HSE06 gives an O vacancy with added 2 H near the interface of orthorhombic HfO2(100) on amorphous SiO2 (0.3 Å into the orthorhombic HfO2 from interface 1) (remark: one site in one model; includes a wider rearrangement of the stack; the passivant doesn't stay bonded at the defect; its depth differs with its charge; not checked against measurements) a binding energy (positive if bound) relative to 2 free H atoms (Fermi level at the VBM of orthorhombic HfO2) of 10.89 eV.